Calculated properties

Task: estimate the HSE06 on r2SCAN geometries result for an O atom (bonded to 4 Zn; 3.93 Å from the defect) at an O vacancy (charge 0; the missing O was bonded to 4 Zn; nearest metals Zn at 1.7 Å, Zn at 1.8 Å, Zn at 2.0 Å, Zn at 3.1 Å and Zn at 3.3 Å) in a-Ga-Zn-O (cation ratio Ga:Zn = 1:2) (remark: such values missed their lab check; a learned potential made the glass).
Answer: oxygen-17 quadrupolar coupling C_Q 5.80 MHz